{"compound": "ThGeO4", "space_group": "I41/a", "system": "start: r²SCAN", "method": "GW (G₀W₀@r2SCAN)", "computed band gap [eV]": 7.09}